Simulation summary

* AlGaZnO4 [R3m]: PBE (remark: doubtful) orientationally averaged effective hole mass (harmonic average) 1.231 m0
* PdAuSn8 [C222]: PET-OMAD-S (machine-learned potential) volume 24 A^3/atom
* HfSSe [P3m1], freestanding sheet, 4L: PBE+D3(BJ) (remark: doubtful) IP 5.6 eV
* graphite (carbon) [P63/mmc], freestanding sheet, 4L: rev-vdW-DF2 ⟨dNN⟩ 1.424 Å, z_max − z_min of the atomic positions 9.947 Å, average spacing between adjacent layers 3.316 Å
* β-germanium(IV) nitride, (0001) slab, d_slab = 6.2 Å: PBE surface energy per unit area 1.9 J/m2
* Al2BAs3 [P3m1]: PBEsol formation energy from the elements -0.1 eV atom⁻¹
* Fe2Co [Fmmm]: MEAM (force field) volume 12 A^3/atom
* cesium aluminate [Fd-3m]: LDA formation energy from the elements -2.8 eV atom⁻¹
* CaGe [Cmcm]: LDA formation energy from the elements -0.8 eV atom⁻¹
* ZrMoS4 [P-6m2]: GFN1-xTB (tight binding) density of states within about 0.4 eV of the Fermi energy 0.203 states/eV per atom
* germanium monosulfide, neutral Ge-site vacancy (V_Ge) in a sheet, 32 atoms per supercell: HSE03 CBM depth below vacuum 4.9 eV
* HfMoN2 [Pnnm], (100) slab, d_slab = 5.0 Å: LDA density of states within about 0.2 eV of the Fermi energy 0.787 states/eV per atom
* Al2Ga2TeSeS2, sheet: r2SCAN (remark: doubtful) IP 5.7 eV
* SrCaOsH6 [F-43m], Co substituting for Os, 1 in 4: MACE-MPA-0 (machine-learned potential) substitution energy 0.5 eV
* CdHgSSe [R3m], neutral Cd interstitial (Cd_i), 28 atoms per supercell: RPBE calculated widest DOS gap near the Fermi level EF 0.558 eV, calculated E_LUMO − E_HOMO 0.558 eV
* tantala [Cmmm], (010) slab, d_slab = 19.5 Å: PBEsol CBM depth below vacuum 4.8 eV [measured: Ta2O5 (phase not stated): electron affinity = 3.3 eV]